Simulation summary

When neutral Si on the Ga site (Si<sub>Ga</sub>) in cubic PtGaSi [#216] (48-atom cell, μ<sub>i</sub> = μ<sub>i</sub>(pure element)) is calculated with r²SCAN+SOC (remark: doubtful: it includes the strain energy of another functional's geometry), the formation energy E<sub>f</sub> is -0.01 eV.
When a neutral Sr vacancy (site 2 of 2) in Sr3TiFe2O9 [P-3m1] (45-atom cell, from the pure elements) is calculated with DFT-PBEsol, the formation energy E<sub>f</sub> is 7.54 eV.
When a neutral interstitial H atom (H<sub>i</sub>) in tetragonal Cr<sub>3</sub>B<sub>2</sub> [#127] (boron-rich, 30 atoms/cell) is calculated with WC (remark: doubtful: it includes the strain energy of another functional's geometry), the formation energy E<sub>f</sub> is 0.46 eV.
When a neutral interstitial O atom (O<sub>i</sub>) in triclinic InAl<sub>5</sub>As<sub>6</sub> [#1] (36-atom cell, μ<sub>i</sub> = μ<sub>i</sub>(pure element)) is calculated with DFT-PBEsol, the formation energy E<sub>f</sub> is -1.66 eV.
We ran DFT-r2SCAN on a neutral F vacancy (next to 1 Mg and 1 Mn) in MgMn2P2O8F2 [P1] (30-atom cell, from the pure elements) and found that its formation energy E<sub>f</sub> is 4.28 eV.
We ran DFT-PBEsol on a neutral Pd vacancy in Pd2NiTe6 [P-31m] (27-atom cell, from the pure elements) and found that its formation energy E<sub>f</sub> is 1.63 eV.
When neutral Hf on the Sn site (Hf<sub>Sn</sub>) in monoclinic HfZrSn<sub>2</sub>S<sub>8</sub> [#12] (24-atom cell, μ<sub>i</sub> = μ<sub>i</sub>(pure element)) is calculated with optPBE-vdW, the formation energy E<sub>f</sub> is -3.93 eV.
When neutral Co on the Br site (Co<sub>Br</sub>) in monoclinic H<sub>4</sub>CoO<sub>2</sub>Br<sub>2</sub> [#12] (27-atom cell, μ<sub>i</sub> = μ<sub>i</sub>(pure element)) is calculated with DFT-r2SCAN (remark: doubtful: it includes the strain energy of another functional's geometry), the formation energy E<sub>f</sub> is 5.73 eV.